{"compound": "Mn6Co5Ru", "space_group": "Immm, orthorhombic", "method": "r2SCAN meta-GGA", "mean Bader basin volume V_Bader of Mn [Å^3]": 10.5, "mean Bader basin volume V_Bader of Co [Å^3]": 12.5, "mean Bader basin volume V_Bader of Ru [Å^3]": 16.5}
{"compound": "Eu3P6O6N8", "space_group": "P-3, trigonal", "method": "r2SCAN meta-GGA", "mean Bader basin volume V_Bader of Eu [Å^3]": 18.6, "mean Bader basin volume V_Bader of P [Å^3]": 3.2, "mean Bader basin volume V_Bader of O [Å^3]": 14.5, "mean Bader basin volume V_Bader of N [Å^3]": 14.5}
{"compound": "YbCu3Mn4O12", "space_group": "Im-3, cubic", "method": "r2SCAN+U", "mean Bader basin volume V_Bader of Yb [Å^3]": 11.6, "mean Bader basin volume V_Bader of Cu [Å^3]": 9.3, "mean Bader basin volume V_Bader of Mn [Å^3]": 6.7, "mean Bader basin volume V_Bader of O [Å^3]": 10.3}
{"compound": "Ni3Sn4", "space_group": "R-3m, rhombohedral", "method": "r2SCAN meta-GGA", "mean Bader basin volume V_Bader of Ni [Å^3]": 14.5, "mean Bader basin volume V_Bader of Sn [Å^3]": 21.0}
{"compound": "SrCu12", "space_group": "I4/mmm, tetragonal", "method": "r2SCAN meta-GGA", "mean Bader basin volume V_Bader of Sr [Å^3]": 16.6, "mean Bader basin volume V_Bader of Cu [Å^3]": 13.2}
{"compound": "Na2Te", "space_group": "Fm-3m, cubic", "method": "r2SCAN+rVV10", "mean Bader basin volume V_Bader of Na [Å^3]": 11.1, "mean Bader basin volume V_Bader of Te [Å^3]": 71.2}
{"compound": "LaTiF7", "space_group": "P21/c", "method": "r2SCAN meta-GGA", "mean Bader basin volume V_Bader of La [Å^3]": 17.8, "mean Bader basin volume V_Bader of Ti [Å^3]": 6.5, "mean Bader basin volume V_Bader of F [Å^3]": 15.5}
{"compound": "NdCo4B", "space_group": "P6/mmm, hexagonal", "method": "r2SCAN meta-GGA", "mean Bader basin volume V_Bader of Nd [Å^3]": 17.3, "mean Bader basin volume V_Bader of Co [Å^3]": 12.7, "mean Bader basin volume V_Bader of B [Å^3]": 8.5}
{"compound": "BaSrPd", "space_group": "Imma, orthorhombic", "method": "r2SCAN meta-GGA", "mean Bader basin volume V_Bader of Ba [Å^3]": 40.3, "mean Bader basin volume V_Bader of Sr [Å^3]": 40.1, "mean Bader basin volume V_Bader of Pd [Å^3]": 47.8}
{"compound": "V3MnIr6", "space_group": "P2_1/m, monoclinic", "method": "r2SCAN meta-GGA", "mean Bader basin volume V_Bader of V [Å^3]": 8.8, "mean Bader basin volume V_Bader of Mn [Å^3]": 9.8, "mean Bader basin volume V_Bader of Ir [Å^3]": 16.9}
{"compound": "Cs4SnCl6", "space_group": "R-3c, rhombohedral", "method": "r2SCAN+rVV10", "mean Bader basin volume V_Bader of Cs [Å^3]": 38.1, "mean Bader basin volume V_Bader of Sn [Å^3]": 21.7, "mean Bader basin volume V_Bader of Cl [Å^3]": 35.2}
{"compound": "C10H12Cl2O4", "space_group": "P2_1/c, monoclinic", "method": "r2SCAN+rVV10", "mean Bader basin volume V_Bader of C [Å^3]": 8.9, "mean Bader basin volume V_Bader of H [Å^3]": 5.7, "mean Bader basin volume V_Bader of O [Å^3]": 15.6, "mean Bader basin volume V_Bader of Cl [Å^3]": 28.8}